Computed values

Calculations on the intermetallic RhPdAuIn2(511) surface (Cmmm, no. 65) with r2SCAN yield a work function of 4.68 eV. Calculations on the (0001) face of Li2Zr5N6 (lithium zirconium nitride) (R-3m, no. 166) with r2SCAN yield a work function of 2.40 eV. With r2SCAN, we obtain for the (11-21) face of ThTc3B2 (thorium technetium boride) (P6/mmm, no. 191) a work function of 3.83 eV. With r2SCAN, we obtain for the (20-21) surface of NiCuSb2 (P-3m1) (no spin) a work function of 4.62 eV. Calculations on the (111) face of NiRhAs (nickel rhodium arsenide) (P4/nmm, no. 129) (spin-unpolarized) with r²SCAN+rVV10 yield a work function of 4.99 eV. Calculations on the intermetallic Hf5Sn3(10-12) surface (P63/mcm, no. 193) with r2SCAN yield a work function of 4.13 eV. With r2SCAN, we obtain for the (131) face of Zr3As (zirconium arsenide) (Cmcm, no. 63) a work function of 3.51 eV. With r2SCAN, we obtain for the (0001) face of HfTiPbN (hafnium titanium lead nitride) (P-6m2, no. 187) a work function of 4.72 eV. Calculations on the intermetallic LiMnPd2(110) surface (Fm-3m, no. 225) with r2SCAN yield a work function of 4.03 eV. With r2SCAN, we obtain for the (20-21) face of ScPtP (scandium platinum phosphide) (P-62m, no. 189) a work function of 3.82 eV. Calculations on the (103) surface of NiGa4 (I4/mmm) (no spin) with r2SCAN yield a work function of 4.37 eV. With PBEsol, we obtain for the (001) surface of TaB (Cmcm) a work function of 3.71 eV. Experimentally, TaB (Cmcm) has a work function of 2.9 eV.